Computed values

1. seifertite (SiO2) (Pbcn), neutral O vacancy: r2SCAN with the RPA's correction energy of a vacancy of the most electronegative element with the RPA's correction 7.01 eV
2. monoclinic PrZn3MnN4 (P2/m): r2SCAN (remark: 4f moments left out) largest atomic moment 3.37 μB, magnetisation 0.00 T, size of the spin polarisation at Fermi level 0.00 %, lead of parallel spins over the best other order -90 meV per magnetic atom
3. Sr3Sc2P4 (Pnma): r2SCAN volume 27.8 Å³/atom
4. rhombohedral W6Mn23 (R-3m): r2SCAN formation energy 0.23 eV/atom
5. Hf2PNSe (P-3m1): r2SCAN+rVV10 volume 17.6 Å³/atom
6. monoclinic CuPdP2O7 (Cc): r2SCAN+rVV10 density 4.39 g/cm³, cohesive energy 4.96 eV/atom
7. hexagonal MnNiGe: r2SCAN lead of parallel spins over the best other order -17 meV per magnetic atom
8. TiSi2N4 (P4122): r2SCAN magnetic moment 0.00 μB/atom
9. antiperovskite manganese copper nitride (Pm-3m): the RPA on formation and cohesion (on r2SCAN's orbitals) cohesive energy by the RPA 3.29 eV per atom
10. cubic CsRbPa2Te6 (Fm-3m): HSE06 bulk modulus in HSE06 45 GPa, shear modulus in HSE06 21 GPa, Young's modulus in HSE06 53 GPa
11. Y2ZrGeSe6 (P21/c): HSE06+D3 calculated band gap 1.47 eV
12. hexagonal CaCu (P63/mmc), non-spin-polarized: r2SCAN density 3.23 g/cm³, cohesive energy 3.09 eV/atom, states at Fermi level 0.505 per eV per atom [measured: CaCu (α, Pnma): density = 3.52 g/cm³ (X-ray diffraction)]